DFT results

DFT-LDA predicts that a parallel bilayer of BN in Ab Ab stacking (at -1% biaxial strain, sites lettered from the bottom, anions in capitals) (remark: not checked against measurements) has an energy relative to Ab Bc stacking of 25.40 meV per unit cell and an interlayer separation measured between the facing planes of atoms of 3.569 angstrom.